DFT results

Within r2SCAN molecular dynamics, the recoil ejection of Cl from the surface of Cl/Si(111) with one Cl atop every surface Si atom (cell 1.15 nm², 0 K, highest Cl in the slab (1 Cl-Si bond to the surface) recoiling with 6.139 eV at 50° from the outward normal, azimuth random and open, single trajectory) is found to have a net potential-energy increase ΔE_p after 16.07 fs of 1.45 eV, a net potential-energy increase ΔE_p after 39.5 fs of 3.72 eV, a net potential-energy increase ΔE_p after 69.51 fs of 4.49 eV, a net potential-energy increase ΔE_p after 100.42 fs of 4.69 eV, a net potential-energy increase ΔE_p after 128.14 fs of 4.51 eV and a net potential-energy increase ΔE_p after 155.96 fs of 4.58 eV.